DFT results

1. MnOTe (Imm2), +2% biaxial strain in the (001) plane: PBEsol volume 19 Å³/atom
2. hexagonal F3MgRb (P6_3/mmc, hexagonal), +1.2% isotropic strain within the (0001) plane: PET-OMat-S (machine-learned potential) volume 15 Å³/atom